| compound | symmetry | system | theory | result |
|---|---|---|---|---|
| Ca2PbSb2 | #71 | - | HSE | calculated band gap 0.00 eV |
| InGa5As6 | P31m | -3% uniaxial strain along [11-20] | r²SCAN | lowest optical phonon at the zone centre (negative if imaginary) 55.13 cm⁻¹ |